{"formula": "OH-terminated amorphous SiO2 (4.1 groups/nm²) with Mo(CO)5* from Mo(CO)6 adsorption (CO given off as the byproduct)", "case": "reaction Mo(CO)5* + H2 → Mo(CO)5(H2) (which leaves the surface), supercell area of 1.45 nm²", "xc": "ωB97M-V//r2SCAN+rVV10", "remark": "not checked against measurements; one patch of a glass that a learned potential made; the slab has a lower form", "energy barrier with respect to the adsorbed state [eV]": 0.41, "transition-state energy referenced to the reactants at infinite separation [eV]": 0.36, "energy of the adsorbed products relative to the separated reactants [eV]": -0.02, "reaction energy from the separated reactants to the separated products [eV]": 0.79, "E_des of the gaseous product [eV]": 0.81}